First-principles data

C9H14Cl3HgN (space group Ama2) was studied in r2SCAN+rVV10, where its field gradient Vzz (Hg) equals -24.9 ×10²¹ V/m² and its field gradient's asymmetry (Hg) equals 0.66. Pt2GaSi2 (space group P63/mmc) was studied in DFT (r2SCAN), where its field gradient Vzz (Pt) equals -15.7 ×10²¹ V/m² and its field gradient's asymmetry (Pt) equals 0.00.